Simulation summary

Crystal; Space group; System; Method; Remark; Result
PdIn2; -; (111) film, about 7 Å thick, with Zn for the outermost In; PBEsol; doubtful; near-Fermi-level density of states (DOS, window half-width ≈ 0.2 eV) 0.364 states/eV per atom
tantalum diselenide; R-3m; freestanding sheet, number of layers: 1; optB88-vdW; -; near-Fermi-level density of states (DOS, window half-width ≈ 0.2 eV) 0.636 states/eV per atom
dimolybdenum carbide; Pnnm; (110)-oriented surface, 10.4 Å slab; r²SCAN+D3(BJ)-ATM; -; near-Fermi-level density of states (DOS, window half-width ≈ 0.2 eV) 0.594 states/eV per atom
Au8Sb; I4/mmm; (110)-oriented surface, 12.6 Å slab; r2SCAN; -; near-Fermi-level density of states (DOS, window half-width ≈ 0.2 eV) 0.369 states/eV per atom
Al2ScSi; I-4m2; (100)-oriented surface, 5.8 Å slab; HSE06; -; near-Fermi-level density of states (DOS, window half-width ≈ 0.2 eV) 0.485 states/eV per atom
WAl; -; (001) film, about 11 Å thick, with Ga for the outermost Al; MS-B86bl; doubtful; near-Fermi-level density of states (DOS, window half-width ≈ 0.2 eV) 0.540 states/eV per atom
Co8Si; I4/mmm; (110)-oriented surface, 15.6 Å slab; PBEsol; -; "near-Fermi-level density of states (DOS, window half-width ≈ 0.2 eV) 1.167 states/eV per atom; electron spin polarization in an energy window around EF -61.58 %; largest atomic spin magnetic moment 1.662 Bohr magnetons"
Zn3Ru; I4/mmm; (100)-oriented surface, 9.3 Å slab; HSE06; -; near-Fermi-level density of states (DOS, window half-width ≈ 0.2 eV) 0.471 states/eV per atom
Au3Sn4; C2/m; (100) surface, 11.3 Å film; HSEsol; -; near-Fermi-level density of states (DOS, window half-width ≈ 0.2 eV) 0.332 states/eV per atom
Zr2TaGe2; P4/mbm; (101) surface, 9.9 Å film; N12; -; near-Fermi-level density of states (DOS, window half-width ≈ 0.2 eV) 0.682 states/eV per atom
MgScZn3; Cmcm; (001) surface, 8.7 Å film; r2SCAN; -; near-Fermi-level density of states (DOS, window half-width ≈ 0.2 eV) 0.705 states/eV per atom
SnGa2Co2; P-3m1; (0001)-oriented surface, 9.7 Å slab; mBEEF; -; near-Fermi-level density of states (DOS, window half-width ≈ 0.2 eV) 0.711 states/eV per atom